DFT results

## CoMoN2 in P63/mmc
r2SCAN results
crystal density: 7.96 g/cc
formation energy ΔEcp relative to the most competing phases: 102 meV atom⁻¹
crystal binding energy relative to isolated atoms: 5.24 eV/atom

## NbAlO3 in Pmn21, orthorhombic
r2SCAN results
crystal density: 5.29 g/cc
formation energy ΔEcp relative to the most competing phases: 44 meV atom⁻¹
crystal binding energy relative to isolated atoms: 6.61 eV/atom

## CuK4Sb3 in I212121, orthorhombic
r2SCAN results
crystal density: 3.36 g/cc
crystal binding energy relative to isolated atoms: 2.32 eV/atom

## V2Ni in I4/mmm
r2SCAN results
crystal density: 7.05 g/cc
crystal binding energy relative to isolated atoms: 4.70 eV/atom
D(EF): 0.60 per eV per atom

## SnTiAs2 in P-3m1, trigonal, spin-paired calculation
r²SCAN+rVV10 results
crystal density: 6.43 g/cc
crystal binding energy relative to isolated atoms: 4.09 eV/atom
D(EF): 0.506 per eV per atom

## CdAg2GeO4 in C2/m, monoclinic
r2SCAN results
crystal density: 7.17 g/cc
formation energy ΔEcp relative to the most competing phases: 42 meV atom⁻¹
crystal binding energy relative to isolated atoms: 3.80 eV/atom

## OsPb2O4 in P42/mbc, tetragonal
r2SCAN results
crystal density: 9.42 g/cc
formation energy ΔEcp relative to the most competing phases: 72 meV atom⁻¹
crystal binding energy relative to isolated atoms: 4.73 eV/atom

## GaRhMn in P3m1, trigonal
r2SCAN results
crystal density: 9.00 g/cc
formation energy ΔEcp relative to the most competing phases: 25 meV atom⁻¹
crystal binding energy relative to isolated atoms: 4.36 eV/atom
D(EF): 0.30 per eV per atom

## Eu2CsF7 in C2/m, monoclinic
r²SCAN+rVV10 results
crystal density: 5.18 g/cc
formation energy ΔEcp relative to the most competing phases: 40 meV atom⁻¹
crystal binding energy relative to isolated atoms: 5.00 eV/atom

## Th2SmLaO6 in R-3m, rhombohedral
r²SCAN0 results
crystal density: 8.67 g/cc
formation energy ΔEcp relative to the most competing phases: 48 meV atom⁻¹

## PtMg2As in P63/mmc, hexagonal
r2SCAN results
crystal density: 7.36 g/cc
formation energy ΔEcp relative to the most competing phases: 321 meV atom⁻¹
crystal binding energy relative to isolated atoms: 3.50 eV/atom
D(EF): 0.42 per eV per atom

## Ru3Se5F2 in Pca21, orthorhombic
r²SCAN+rVV10 results
crystal density: 7.30 g/cc
formation energy ΔEcp relative to the most competing phases: 50 meV atom⁻¹
crystal binding energy relative to isolated atoms: 4.39 eV/atom
D(EF): 0.23 per eV per atom